Computed values

rVV10 gives Kr (Im3̄m, No. 229) (remark: doubtful: two programs disagree under rVV10) a hole effective mass (harmonic mean over directions) of 1.680 m0.